Simulation summary

r2SCAN meta-GGA predicts that Hg3 S1 Se2 [P3m1] (-2.4% uniaxial strain along [11-20], other dimensions held) has an E_strain of 3.587 meV/atom and a tension-positive uniaxial stress of -1.717 GPa.

PBEsol+D3(BJ) gives Au1 P1 S2 [Cm] (+2.4% uniaxial strain along [001], other dimensions held) an E_strain of 2.614 meV/atom and a tension-positive uniaxial stress of 1.863 GPa.

DFT-LDA predicts that Al1 Pt1 Ta1 [F4̄3m] (-1.2% uniaxial strain along [110]) has an E_strain of 1.897 meV/atom and a tension-positive uniaxial stress of -2.784 GPa.

GFN1-xTB (tight binding) gives Ge1 Si1 Sn1 [P3̄m1] (+3% biaxial strain in the (0001) plane) an E_strain of 14.64 meV/atom and a mean in-plane stress (negative in compression) of 2.897 GPa.

MACE-MPA-0 (machine-learned potential) gives CaAl2C2 [P-3m1] (-1.2% biaxial strain in the (0001) plane) an E_strain of 4.033 meV/atom and a mean in-plane stress (negative in compression) of -4.198 GPa.

PET-OMat-S (machine-learned potential) gives Al1 As1 B5 P5 [Pm] (+2% uniaxial strain along [010]) an E_strain of 3.443 meV/atom and a tension-positive uniaxial stress of 4.141 GPa.

r2SCAN meta-GGA gives body-centered cubic Mo (+1.6% biaxial strain in the (111) plane) (remark: doubtful) an E_strain of 10.68 meV/atom.

DFT (PBEsol) gives La1 O6 Ra2 Sb1 [R3̄] (+0.75% uniaxial strain along [11-20]) an E_strain of 0.397 meV/atom and a tension-positive uniaxial stress of 1.014 GPa.

PET-MAD-S 1.6 (machine-learned potential) predicts that Bi2 Se3 [P2₁/m] (-4.5% biaxial strain in the (100) plane) has an E_strain of 24.01 meV/atom and a mean in-plane stress (negative in compression) of -2.687 GPa.

DFT (PBEsol) gives As2 B3 Sb1 [Imm2] (+3% uniaxial strain along [010], other dimensions held) an E_strain of 11.36 meV/atom and a tension-positive uniaxial stress of 7.920 GPa.

DFT (PBEsol) gives KLuSe2 [P-3m1] (+2% biaxial strain in the (10-10) plane) an E_strain of 5.567 meV/atom and a mean in-plane stress (negative in compression) of 1.579 GPa.

EAM (force field) predicts that Ag1 Au5 [Cmmm] (-0.5% uniaxial strain along [010]) has an E_strain of 0.061 meV/atom and a tension-positive uniaxial stress of -0.235 GPa.

DFT (PBEsol) predicts that B2 Ge1 Mg1 O6 [R3̄] (+1.5% biaxial strain in the (11-20) plane) has an E_strain of 3.889 meV/atom and a mean in-plane stress (negative in compression) of 4.600 GPa.

r2SCAN+D3(BJ) gives F2 O6 P2 Zr1 [P3̄m1] (+3% biaxial strain in the (0001) plane) an E_strain of 14.22 meV/atom and a mean in-plane stress (negative in compression) of 5.764 GPa.

r2SCAN meta-GGA predicts that Br4 Ra1 Sr1 [R3̄m] (+2% biaxial strain in the (0001) plane) has an E_strain of 2.883 meV/atom and a mean in-plane stress (negative in compression) of 0.610 GPa.

r2SCAN meta-GGA predicts that ordered Al₀.₅Ga₀.₅SbO₄ [P2] (+1% biaxial strain in the (001) plane, other dimensions held) has an E_strain of 3.125 meV/atom and a mean in-plane stress (negative in compression) of 4.750 GPa.

Tersoff (force field) gives wurtzite GaN [P6₃mc] (+4.5% shear strain between [0001] and [1-100]) an E_strain of 5.896 meV/atom and a shear stress of 3.699 GPa.

DFT (PBEsol) gives orthorhombic WO₃ [Pbcn] (-0.5% uniaxial strain along [100]) (remark: doubtful: the cells may differ in a second way, such as a distortion that only some of them made, so their differences needn't come from the stated change) an E_strain of 0.874 meV/atom and a tension-positive uniaxial stress of 0.642 GPa.

DFT (PBEsol) predicts that MoSnO4 [P213] (+3% biaxial strain in the (001) plane, other dimensions held) has an E_strain of 3.467 meV/atom and a mean in-plane stress (negative in compression) of 0.972 GPa.

SevenNet-0 (machine-learned potential) predicts that In2GaTe2Se [P-3m1] (-1.5% biaxial strain in the (11-20) plane) has an E_strain of 2.318 meV/atom and a mean in-plane stress (negative in compression) of -0.885 GPa.

MS2 predicts that Al1 B2 N2 P1 [I4̄m2] (-1.5% uniaxial strain along [001]) has an E_strain of 2.282 meV/atom and a tension-positive uniaxial stress of -5.013 GPa.

MEAM (force field) predicts that Cu3 Pt2 [R3̄m] (-2.4% biaxial strain in the (0001) plane) has an E_strain of 17.10 meV/atom and a mean in-plane stress (negative in compression) of -9.046 GPa.

PBEsol+D3(BJ) gives trigonal Se [P3121] (-3% biaxial strain in the (10-10) plane, other dimensions held) an E_strain of 20.94 meV/atom and a mean in-plane stress (negative in compression) of -5.049 GPa.

r2SCAN meta-GGA predicts that ordered Ge₀.₃Si₀.₇ [R3m] (+1.5% biaxial strain in the (0001) plane) has an E_strain of 6.203 meV/atom and a mean in-plane stress (negative in compression) of 3.096 GPa.